Computed values

[DLPNO-CCSD(T)/CBS//B3LYP-D4 plus ωB97M-V/SMD solvation] conversion of HCl + Sn(OH)(CH₃)₂(OSn(OH)₂(CH₃)) to SnCl(OH)(CH₃)₂ + Sn(OH)₃(CH₃) in water, undissociated molecules at 1 mol/L in pure water, no explicit solvent (remark: checked against only a few measurements): free-energy change ΔG from reactants to products at 25 °C = -72.9 kJ mol⁻¹
[ωB97M-V/SMD//B3LYP-D4] the aqueous reaction HCl + Hf(OH)3(NH2) → NH3 + HfCl(OH)3, undissociated molecules at 1 mol/L in pure water, no explicit solvent (remark: checked against only a few measurements): free-energy change ΔG from reactants to products at 25 °C = -112.6 kJ mol⁻¹, change in electronic energy on reaction = -122.6 kJ mol⁻¹
[ωB97M-V/C-PCM//B3LYP-D4] CH₃COOH(aq) + SiF(OSiH₃)₃(aq) → SiF(OSiH₃)₂(OC(O)(CH₃))(aq) + SiH₃(OH)(aq), undissociated molecules at 1 mol/L in pure water, no explicit solvent (remark: checked against only a few measurements): free-energy change ΔG from reactants to products at 25 °C = 30.9 kJ mol⁻¹
[PBE0-D3(BJ)/SMD//B3LYP-D4] solution-phase reaction H₂O + SiF₂(OH)(GeH₃) → SiF₂(OH)₂ + GeH₄ (solvent: water), undissociated molecules at 1 mol/L in pure water, no explicit solvent (remark: checked against only a few measurements): free-energy change ΔG from reactants to products at 25 °C = -95.1 kJ mol⁻¹
[ωB97M-V/SMD//B3LYP-D4] reaction H₂O₂ + Ga(OH)₂(OGaCl₂(H₂O))(H₂O) → GaCl₂(OOH)(H₂O) + Ga(OH)₃(H₂O) in water, undissociated molecules at 1 mol/L in pure water, no explicit solvent (remark: checked against only a few measurements): free-energy change ΔG from reactants to products at 25 °C = 52.2 kJ mol⁻¹, change in electronic energy on reaction = 64.7 kJ mol⁻¹